Calculated properties

| compound | system | theory | remark | shortest Ru–X distance (X = any atom) [Å] |
|---|---|---|---|---|
| an extra Ru atom in amorphous Sc2O3 | charge +1, mean over cells' lowest sites | r2SCAN | this method missed its lab check; a learned potential made the glass | 2.00 |